Simulation summary

LiMnN [P4/mmm, no. 123]; r²SCAN; density 3.78 g/cm³; energy above competing phases 238 meV/atom; cohesive energy 3.56 eV/atom; states at Fermi level 0.27 per eV per atom
IrNi2Pt2 [R-3m, no. 166]; r²SCAN; shear modulus 108 GPa; Young's modulus 283 GPa
MnNaO8W2 [P-1, no. 2]; r²SCAN; free energy of adsorbed OH 1.10 eV; overpotential of oxygen evolution 0.51 V; free energy of the step from OH to O 1.74 eV; distance from 1.6 eV of the free energy of the step from OH to O 0.14 eV
SrLa2Al2TiO9 [P3c1]; r²SCAN; volume 11.2 Å³ per atom